Simulation summary

Compound; Symmetry; System; Theory; Remark; Result
hafnium tetraiodide; C2/c; hafnium vacancy (VHf); r2SCAN+rVV10 with HSE06 band edges; -; "zero-phonon line for electron capture in charge state -1 1.18 eV; reorganisation energy λ for electron capture by a centre of charge -1 0.75 eV; mean phonon energy Eph for capture of an electron by the -1 charge state 13 meV; lower limit of the Huang-Rhys parameter for electron capture at q = -1 59.5; classical energy barrier to non-radiative electron capture by the defect in charge state -1 0.06 eV"
Zn3BeSe4; P-43m; beryllium vacancy (VBe); r2SCAN with HSE06 band edges; -; "zero-phonon line for electron capture in charge state -1 1.96 eV; reorganisation energy λ for electron capture by a centre of charge -1 0.41 eV; mean phonon energy Eph for capture of an electron by the -1 charge state 22 meV; lower limit of the Huang-Rhys parameter for electron capture at q = -1 18.9; classical energy barrier to non-radiative electron capture by the defect in charge state -1 1.46 eV; luminescence peak if a centre of charge -1 captures an electron radiatively 1.55 eV"
beta-silicon nitride; -; platinum at an interstitial site (Pt_i); DD-RSH-CAM; further charges may be stable; "zero-phonon line for electron capture in charge state +1 4.26 eV; reorganisation energy λ for electron capture by a centre of charge +1 1.39 eV; mean phonon energy Eph for capture of an electron by the +1 charge state 59 meV; classical energy barrier to non-radiative electron capture by the defect in charge state +1 1.49 eV; luminescence peak if a centre of charge +1 captures an electron radiatively 2.88 eV; FWHM at 300 K of the luminescence from electron capture by a centre of charge +1 0.75 eV"
M-YTaO4; C2/c; Y on Ta's site; r2SCAN with HSE06 band edges; further charges may be stable; "zero-phonon line for electron capture in charge state -1 4.12 eV; reorganisation energy λ for electron capture by a centre of charge -1 1.09 eV; mean phonon energy Eph for capture of an electron by the -1 charge state 50 meV; lower limit of the Huang-Rhys parameter for electron capture at q = -1 21.8; classical energy barrier to non-radiative electron capture by the defect in charge state -1 2.11 eV; luminescence peak if a centre of charge -1 captures an electron radiatively 3.03 eV"